Computed values

At the GAM level, BaGa2H6 (space group #160) shows a calculated band gap of 2.71 eV.
According to r2SCAN0, AlBP2 (space group #115) has a calculated smallest valence-to-conduction band gap at the same k-point of 2.360 eV.
According to PBEsol, Zn4SSeTe2 (space group I-42m) has a single-crystal elastic constant C13 of 47.38 GPa, a single-crystal elastic constant C33 of 81.05 GPa, a single-crystal elastic constant C44 of 35.73 GPa, a ν (Hill average) of 0.302, a polycrystalline longitudinal elastic wave velocity vl of 4.200 km/s and a transverse elastic wave velocity in the polycrystal of 2.237 km/s.
At the HSE06 level, AuNiTi2 (space group #99) (biaxial ε∥ = -2.4%, (100) plane) shows a cell volume per atom of 14.7 A^3/atom.
At the HSE06 level, SnTa2 (space group #139) (remark: doubtful: it includes the strain energy of another functional's geometry) shows a formation energy from the elements of -0.10 eV atom⁻¹.
At the LAK level, Ga5PtZr3 (space group #189) shows a DOS near EF (about ±0.2 eV) of 0.528 states/eV per atom.
At the HSEsol level, AlIr2VY (space group #119) shows a cell volume per atom of 17.3 A^3/atom.
At the r²SCAN level, GeSi9 (space group #82) shows a mh* (harmonic average over directions) of 0.211 m0.
At the PET-OMat-S (machine-learned potential) level, Al3As6InSc2 (space group #6) shows a lowest optical phonon frequency at Γ (imaginary shown as negative) of 30.84 cm^-1.
According to PBEsol+D3(BJ), CuC4N2H4Cl2 (space group #12) (under 1.5 GPa) has a highest spin magnetic moment among all atomic sites of 0.523 Bohr magnetons.
At the PET-MAD-S 1.6 (machine-learned potential) level, CGe4Si (space group #156) (uniaxially strained by +0.75% along [1-100]) shows a lowest optical phonon frequency at Γ (imaginary shown as negative) of 66.07 cm^-1.
At the vdW-DF3-opt1 level, WMoS3Se (space group P3m1) (at 2 GPa) shows a cell volume per atom of 17.7 A^3/atom.
At the HSE12s level, AgNi3Ru2 (space group #123) shows a bulk modulus B0 of 206 GPa.
At the DD-r2SCANH level, AlGa3Mg2O8 (space group #160) ((0001) plane strained biaxially by -2.25%, remaining dimensions unchanged) shows a calculated smallest valence-to-conduction band gap at the same k-point of 7.024 eV.
At the r²SCAN level, PdSrZn (space group #187) shows a ρ0λ within the basal plane of 12.93 10⁻¹⁶ Ω m² and a c-axis resistivity scaling figure of merit (ρ0λ) of 21.34 10⁻¹⁶ Ω m².
At the HSE06 level, OSeTiZr (space group #187) shows a DOS near EF (about ±0.2 eV) of 0.527 states/eV per atom.
According to r2SCAN+D3(BJ), O6SbScSr2 (space group #87) (remark: without LO-TO splitting) has an ω_max(Γ) of 798 cm^-1.
At the r2SCAN+SOC level, As2Te5 (space group C2/m) (remark: doubtful: it includes the strain energy of another functional's geometry) shows a formation energy from the elements of 0.05 eV atom⁻¹.
At the PET-OMat-S (machine-learned potential) level, CuLaYZn (space group #216) shows a formation energy from the elements of -0.25 eV atom⁻¹.
According to r²SCAN, Be3Ca (space group #194) has a D_calc of 1.741 g/cm³, an average nearest-neighbor distance of 2.364 angstrom, a length of lattice vector a of 6.353 angstrom, a lattice constant c of 3.663 angstrom, an average distance between Be and its 12 nearest neighbours of 2.651 angstrom and an average distance between Ca and its 12 nearest neighbours of 3.140 angstrom.
At the SevenNet-l3i5 (machine-learned potential) level, PbSiSn (space group #156) (remark: doubtful: it relaxed to a cell whose proportions differ from the given one's by over 8%; without LO-TO splitting) shows an ω_max(Γ) of 418 cm^-1.
At the PBE0 level, In3SbAs2 (space group I-4m2) shows a calculated smallest valence-to-conduction band gap at the same k-point of 0.742 eV.
According to M06-SX, KSbZn (space group #194) has a calculated smallest valence-to-conduction band gap at the same k-point of 1.299 eV.
According to LAK, B4N3P (space group #6) has a calculated smallest valence-to-conduction band gap at the same k-point of 2.145 eV.